Relaxed structures from a DFT study of one impact of a neutral 25 eV Ar atom on α-quartz SiO2(0001) with 9.7 geminal silanols per nm²; incident along the normal, on a line that passes 1.53 Å from O at the top and 1.77 Å from H 0.1 Å below the top

They can include metastable forms, forms that only their symmetry keeps from distorting, and reference structures, such as a clean host or a free molecule. Many lattices were held, and may come from another functional. Learned potentials proposed many of the starting structures, and made any amorphous part.

A slab (28 H, 84 O and 35 Si atoms), relaxed in r2SCAN with the first 49 atoms held:
147
Lattice="6.4392 11.153 0 -12.8784 0 0 0 0 23.3" pbc="T T F"
O -7.98 0.035 2
H 0.004 0.703 2.009
O 0.299 1.628 2
H -4.596 2.296 2.009
O -4.301 3.221 2
H -9.195 3.89 2.009
O -8.9 4.815 2
H -0.916 5.483 2.009
O -0.621 6.408 2
H -5.515 7.076 2.009
O -5.221 8.001 2
H 2.764 8.669 2.009
O 3.058 9.595 2
H -1.836 10.263 2.009
H -6.244 0.006 2.192
H -10.844 1.599 2.192
H -2.565 3.192 2.192
H -7.164 4.786 2.192
H 1.115 6.379 2.192
H -3.485 7.972 2.192
H 4.794 9.565 2.192
O -5.337 0.274 2.441
O -9.937 1.867 2.441
O -1.658 3.46 2.441
O -6.257 5.053 2.441
O 2.022 6.647 2.441
O -2.578 8.24 2.441
O -7.177 9.833 2.441
Si -8.772 0.968 3.098
Si -0.493 2.562 3.098
Si -5.092 4.155 3.098
Si 3.186 5.748 3.098
Si -1.413 7.341 3.098
Si -6.012 8.935 3.098
Si 2.267 10.528 3.098
O -3.202 0.513 3.697
O -7.801 2.107 3.697
O 0.478 3.7 3.697
O -4.122 5.293 3.697
O -8.721 6.887 3.697
O -0.442 8.48 3.697
O -5.042 10.073 3.697
O -0.869 1.538 4.291
O -5.468 3.131 4.291
O -10.068 4.724 4.291
O -1.789 6.317 4.291
O -6.388 7.911 4.291
O 1.891 9.504 4.291
O -2.709 11.097 4.291
Si -2.13 0.723 4.893
Si -6.728 2.317 4.892
Si 1.55 3.91 4.893
Si -3.05 5.503 4.893
Si -7.649 7.096 4.892
Si 0.63 8.69 4.893
Si -3.969 10.282 4.892
O -6.262 0.888 5.478
O -10.862 2.481 5.479
O -2.585 4.074 5.478
O -7.181 5.668 5.477
O 1.098 7.261 5.476
O -3.504 8.853 5.479
O 4.774 10.446 5.48
O -2.796 1.551 6.114
O -7.394 3.145 6.113
O 0.88 4.738 6.112
O -3.717 6.332 6.114
O 4.556 7.923 6.11
O -0.037 9.517 6.114
O -4.639 11.11 6.112
Si -11.111 1.458 6.71
Si -2.831 3.051 6.71
Si -7.429 4.645 6.709
Si 0.848 6.239 6.709
Si -3.751 7.832 6.712
Si 4.524 9.422 6.711
Si -0.071 11.017 6.71
O -7.956 0.061 7.412
O 0.322 1.652 7.414
O -4.276 3.246 7.414
O -8.875 4.841 7.411
O -0.595 6.44 7.412
O -5.196 8.028 7.416
O 3.08 9.619 7.414
O -5.348 0.117 7.809
O -9.947 1.707 7.807
O -1.665 3.304 7.807
O -6.265 4.899 7.807
O 2.012 6.49 7.806
O -2.587 8.084 7.811
O -7.191 9.669 7.81
Si -8.669 1.017 8.509
Si -0.39 2.61 8.511
Si -4.989 4.205 8.509
Si 3.29 5.799 8.507
Si -1.309 7.394 8.512
Si -5.913 8.981 8.515
Si 2.369 10.579 8.511
O -2.995 0.517 9.018
O -7.596 2.11 9.017
O 0.685 3.7 9.021
O -3.914 5.295 9.018
O -8.515 6.89 9.016
O -0.237 8.485 9.025
O -4.843 10.075 9.028
O -9.143 0.219 9.837
O -0.866 1.814 9.84
O -5.466 3.41 9.839
O 2.817 5.002 9.837
O -1.781 6.592 9.84
O -6.385 8.181 9.843
O 1.895 9.787 9.844
Si -2.115 0.9 10.329
Si -6.715 2.495 10.326
Si 1.569 4.09 10.327
Si -3.032 5.681 10.326
Si -7.636 7.268 10.329
Si 0.647 8.872 10.331
Si -3.953 10.462 10.33
O -5.972 1.262 11.073
O -10.565 2.859 11.077
O -2.293 4.447 11.076
O -6.892 6.032 11.071
O 1.393 7.638 11.075
O -3.209 9.228 11.076
O 5.067 10.818 11.074
H -6.384 0.378 11.24
H -10.975 1.972 11.241
H -2.705 3.562 11.239
H -7.303 5.147 11.236
H 0.983 6.752 11.236
H -3.62 8.343 11.238
H 4.655 9.934 11.24
H -12.293 0.007 11.315
O -11.332 0.22 11.314
H -4.023 1.592 11.311
O -3.062 1.805 11.311
H -8.624 3.188 11.31
O -7.662 3.399 11.311
H -0.337 4.786 11.311
O 0.624 5 11.308
H -4.939 6.375 11.308
O -3.978 6.59 11.308
H 3.333 7.959 11.309
O 4.295 8.171 11.312
H -1.26 9.562 11.315
O -0.299 9.777 11.315
